{"compound": "interstitial sulfur just below the Al/Ir-terminated (110) surface of IrAl", "system": "2.0 × 10¹⁴ S atoms/cm², most stable position in the 2.15–4.3 Å depth range", "method": "rev-vdW-DF2", "remark": "a whole plane shifted sideways, so it may depend on the slab's size", "lowest of the three S normal-mode frequencies in a rigid host [cm^-1]": 345, "wavenumber ν̃ of the second highest of three localised sulfur vibrations in a static lattice [cm^-1]": 420, "highest of the three vibrational frequencies of S (host atoms fixed) [cm^-1]": 465}
{"compound": "aqueous cleavage of the Si-Si bond of SiH3-SiH3 (a cluster model of silicon) by water (helped by NH3)", "system": "3 extra explicit H2O, [etchant] = 1 M, associative pathway", "method": "B3LYP-D4/C-PCM", "remark": "this method missed its lab check", "increase in Gibbs energy at 25 °C across the pair of points setting the barrier in ωB97M-V [kJ mol⁻¹]": 99.1}
{"compound": "gaseous tBu-amd", "system": "name: the neutral radical of the N,N'-di-tert-butylacetamidinato ligand", "method": "ωB97M-V without VV10//ωB97X-D3(BJ)", "remark": "not checked against measurements", "static isotropic electronic polarizability α_iso [Å3]": 21.6}
{"compound": "a bilayer of α-In2Se3-type Ga2S3 (fourfold side down) in AbBcA CbBaC stacking", "system": "sites lettered from the bottom, anions in capitals", "method": "r²SCAN+rVV10", "remark": "not checked against measurements", "calculated Eg [eV]": 0.59}
{"compound": "reaction Al(N(CH3)2)F2* → AlF2* + N(CH3)2* on Al/Rh-terminated RhAl(110)", "method": "harmonic transition-state theory on optB88-vdW//rev-vdW-DF2", "remark": "the same calculation in rev-vdW-DF2 missed its lab check on barriers", "decadic logarithm of the forward rate coefficient in s⁻¹ at 200 °C": 4.5, "decadic logarithm of the forward rate coefficient in s⁻¹ at 300 °C": 6.0, "decadic logarithm of the forward rate coefficient in s⁻¹ at 400 °C": 7.1, "log10 of the backward rate constant in site⁻¹ s⁻¹ at 300 °C and unit coverages": 9.8, "log10 of the probability of reaction per surface impingement from the gas at 300 °C": 0.0}
{"compound": "bixbyite In2O3", "space_group": "Ia-3", "system": "Si-vacancy pair (Si_In–V_In), most stable configuration on the diffusion path", "method": "HSE06", "remark": "a rival form or path lies close; not checked against measurements", "minimum principal component of the elastic dipole tensor, charge state -2, Fermi level at the valence band maximum (positive for expansion) [eV]": -8.6, "middle eigenvalue of the elastic dipole tensor, charge state -2, EF at the valence band maximum (positive for lattice expansion) [eV]": 1.8, "maximum eigenvalue of the elastic dipole tensor Pij for q = -2 and EF = E_VBM (positive = expansive) [eV]": 12.7}
{"compound": "short-circuited Al(110)/wurtzite AlN(0001)/Al(110) capacitor", "system": "8 cation layers thick, fcc Al strained to match the film, abrupt interfaces, single domain", "method": "r²SCAN+rVV10", "remark": "this method missed its lab check; includes any change in the interface's bonding", "change in electron Schottky barrier height on polarization reversal (P away from minus toward the electrode) [eV]": -0.04, "ferroelectric modulation of the electron barrier height after scaling to a thick film (polarisation away from minus towards the electrode) [eV]": -0.04, "λ_eff [Å]": -0.001}
{"compound": "neutral Ne atom interacting with a neutral Ir atom in vacuum", "system": "lowest state found, E_int/Vnn, with Vnn the nuclear repulsion energy", "method": "scalar-relativistic r²SCAN", "remark": "not checked against measurements; lacks spin-orbit coupling, which matters here", "screening function Φ(R = 2.6 Å)": 1.98e-05, "screening function Φ(R = 2.8 Å)": 8.11e-06}
{"compound": "gaseous Rh(acac)", "system": "acac: acetylacetonate", "method": "PW6B95-D3(BJ)//ωB97X-D3(BJ)", "remark": "the singlet is spin-contaminated, so the true gap may be twice this; a ground state's spin is unsure", "ES − ET [kJ mol⁻¹]": -4.1}
{"compound": "WSi2", "space_group": "I4/mmm", "system": "Co diffusion via vacancies, on the Si sublattice, in a pair with one Si vacancy", "method": "optB86b-vdW on r²SCAN geometries", "remark": "not checked against measurements; activation energies built on it missed their lab check", "activation energy for migration within the (001) plane [eV]": 0.24, "upper bound on the 3D migration barrier [eV]": 1.88, "highest transition-state energy among the impurity hops, referenced to the ground-state impurity–vacancy complex [eV]": 0.12}
{"compound": "amorphous In-Ga-O with In:Ga = 1:1", "system": "Ga atom (bonded to 5 O; 2.51 Å from the defect) at interstitial H (charge -1; as a hydroxyl; nearest metals Ga at 2.5 Å, In at 2.6 Å, In at 2.8 Å, In at 2.9 Å and In at 3.0 Å)", "method": "LAK on r²SCAN geometries", "remark": "such values missed their lab check; a learned potential made the glass; metals trap two of the electrons, and in HSE06 such forms are almost never as stable as charge +1; includes a lasting rearrangement of the glass", "gallium-71 quadrupolar coupling C_Q [MHz]": -16.2}
{"compound": "amorphous In-Ga-Zn oxide (In:Ga:Zn = 1:1:4)", "system": "Zn atom (bonded to 3 O and 1 H; to 4 O without the defect; 1.75 Å from the defect) at an O vacancy holding two H (charge +2; as one H on metal and a hydroxyl; the missing O was bonded to 1 Ga and 2 Zn; nearest metals Ga at 1.8 Å, Zn at 1.9 Å, Zn at 2.9 Å, Ga at 3.3 Å and Zn at 3.4 Å)", "method": "LAK on r²SCAN geometries", "remark": "such values missed their lab check; a learned potential made the glass", "⁶⁷Zn NMR quadrupolar coupling parameter C_Q [MHz]": -15.9}
{"compound": "neutral Rb atom interacting with a neutral I atom in vacuum", "system": "lowest-energy state found, classical scattering from the repulsive branch, as a function of c.m. collision energy", "method": "scalar-relativistic MP2", "remark": "not checked against measurements", "momentum transfer cross-section σmt at a collision energy of 100 eV [Å²]": 5.89, "momentum transfer cross-section σmt at a collision energy of 300 eV [Å²]": 3.52, "momentum transfer cross-section σmt at a collision energy of 1000 eV [Å²]": 1.88, "momentum transfer cross-section σmt at a collision energy of 3000 eV [Å²]": 0.984}
{"compound": "Nd-doped wurtzite AlN with Nd on 8.33% of cation sites", "system": "zero stress, one Al44Nd4N48 special quasirandom structure (SQS), single-domain", "method": "PBEsol", "remark": "the same calculation in r2SCAN+rVV10 missed its lab check", "d33 piezoelectric coefficient [pm/V]": 7.6, "d31 piezoelectric coefficient [pm/V]": -3.3, "d15 piezoelectric coefficient [pm/V]": -4.3, "effective thin-film piezoelectric constant d33,f, clamped in plane, along c [pm/V]": 5.25}
{"compound": "the gas-phase dissociative ionization e⁻ + Si(OMe)3(StBu) → Si(OMe)3 + StBu⁺ (rearranged) + 2 e⁻", "method": "PBE0-D3(BJ)//ωB97X-D3(BJ)", "remark": "not checked against measurements", "thermodynamic threshold energy at 0 K [eV]": 10.24}
{"compound": "Co at the grain boundary of a Σ7 (321)[-111] symmetric tilt bicrystal of bcc W", "system": "solute in place of W, solute density per area 2.66 nm⁻²", "method": "r²SCAN", "remark": "the functionals differ on the solute's moment", "local magnetic moment on the Co solute [μ_B]": 1.32}